First-principles data

| Crystal | System | Theory | Remark | Passivation reaction energy (negative if exothermic) exchanging atoms with fcc Al and Si (Fermi level at mid-gap of Si0.75Ge0.25) [eV] |
|---|---|---|---|---|
| Si dangling bond (backed by three Si) with Al in place of the Si near the interface of SiO2 on Si0.75Ge0.25(001) strained to Si | located in Si0.75Ge0.25, interface 2 at a distance of 0.8 Å | HSE06 | one site in one model; a hybrid's energy for a metal is a doubtful reference; not checked against measurements | -0.28 |